compound, space group, system, functional, remark, result, expt.
Ti₄Mo₃, -, "(101̄1) slab, ~11 Å thick ({433} of the parent cubic lattice), outermost Ti replaced by Ta", DFT (PBEsol), -, average nearest-neighbor distance 2.629 Å; thickness between the outermost atoms 10.35 Å; substituent–host NN distance in the slab 2.589 Å, -
orthorhombic BaCuGa₂, Cmcm, -, MACE-MPA-0 (machine-learned potential), -, G_Hill 18.44 GPa; aggregate Young's modulus Y (VRH) 47.75 GPa; Poisson's ratio (Voigt–Reuss–Hill average) 0.295; longitudinal wave speed cL in a polycrystal 3.240 km/s; shear sound speed (polycrystalline) 1.748 km/s; θD from elastic constants 203.1 K, -
hexagonal ordered Na₀.₅Li₀.₅O(112̄0) slab, P6₃/mmc, 8.2-Å-thick slab, SevenNet-0 (machine-learned potential), -, E_surf 0.6 J/m^2, -
monoclinic ordered Hg₀.₄Zn₀.₆Te, Cm, -, DFT (PBEsol), -, compression modulus 46 GPa, -
monoclinic Ag₂Zn₂TeO₆(010) slab, C2/m, 13.8-Å-thick slab, HSE06 hybrid DFT, -, ionisation energy 5.8 eV, -
rhombohedral KCrS₂, R3m, -, TM, -, largest atomic spin magnetic moment 2.966 Bohr magnetons, "KCrS2 (R-3m): ordered moment 3.04 μB (for Cr, powder neutron diffraction)"
trigonal CuSnSb, P3m1, -, r2SCAN+rVV10, -, compression modulus 37 GPa, -
tetragonal Mg₂CdZnO₄, I4̄2m, "Ag at the Cd position (Ag_Cd), site fraction 1/8", HSE06 hybrid DFT, -, calculated max. energy gap near EF 1.667 eV; net spin magnetization integrated over the cell 1 Bohr magnetons; largest atomic spin magnetic moment 0.347 Bohr magnetons, -
monoclinic Au₂CuSn₄, C2/m, -, r2SCAN meta-GGA, -, N(E) within ~0.2 eV of EF 0.319 states/eV per atom, -
monoclinic Mg₂Zn₃S₄Se(010) slab, Cm, 7.8-Å-thick slab, DFT (PBEsol), -, ionisation energy 6.1 eV, -
kaliochalcite (KH₃Cu₂S₂O₁₀), -, "neutral O monovacancy (V_O) (site 3 of 4), 36-site supercell", EV93, -, net spin magnetization integrated over the cell 3.998 Bohr magnetons; largest atomic spin magnetic moment 0.655 Bohr magnetons, -
SC16 GaAs, Pa-3, "Se substituting for As, 1 in 16", GAM, doubtful: it includes the strain energy of another functional's geometry, energy of substitution -0.1 eV, -